{"compound": "orthorhombic Pt6CoAl2", "space_group": "Fmmm", "method": "SOGGA", "remark": "doubtful: it includes the strain energy of another functional's geometry", "energy of formation [eV per atom]": -0.55}